DFT results

Compound & Space group & Case & Theory & Remark & Formation energy [eV] \\
\hline
Mg2Cd4SeTe5 & #25 & Va_Cd (q = 0) defect (site 3 of 4), 24-site supercell, all Δμ = 0 relative to the elemental phases & HSE & doubtful: it includes the strain energy of another functional's geometry & 3.9 \\
HfRuNiSi2 & #119 & Ru_Hf (q = 0) defect, 25-site supercell, all Δμ = 0 relative to the elemental phases & SevenNet-0 (machine-learned potential) & - & 2.5 \\
Ca2ScRh7P3 & #119 & Va_Ca (q = 0) defect, 26-site supercell, all Δμ = 0 relative to the elemental phases & MACE-MPA-0 (machine-learned potential) & - & 3.6 \\
Sc5In2Al & #139 & Sc_i (q = 0) defect, 32-site supercell, all Δμ = 0 relative to the elemental phases & vdW-DF2 & doubtful: it includes the strain energy of another functional's geometry & 2.3 \\